zincblende gallium(III) arsenide, gallium–nitrogen complex (Ga_As–N_As), charge -2, atom: As with 4 Ga at 2.42 to 2.57 Å, 3.9 Å from the defect; PBEsol ΔSCF on r²SCAN geometries (remark: such values missed their lab check; one k-point can split like atoms by about 0.3 eV); core-level As 3d binding-energy shift (relative to the perfect crystal) -0.58 eV